First-principles data

Compound  Space group  System  Functional  Surface energy [J m⁻²]
CaBi (10$\bar{1}$0)  P6$_3$/mmc, #194  4.2 Å film  DFT (r2SCAN)  0.5
Ga$_2$SnBi$_2$ (101)  I4/mmm, #139  11.2 Å film  MACE-MPA-0 (machine-learned potential)  0.3